Crystal	Case	Functional	Remark	E_sol per Dy (bixbyite Dy₂O₃ → monoclinic HfO₂) [eV per Dy]
freestanding (001)-oriented monoclinic Hf₀.₅Zr₀.₅O₂ (P21/c) thin film with a thickness of 6 cation layers	Hf and Zr in alternate planes, 2×1 cell, bare, doped with 2 Dy for Hf and 1 O vacancy per 53 Å² cell, dopants in the middle layers	r2SCAN on r2SCAN+rVV10 geometries	not checked against measurements	0.564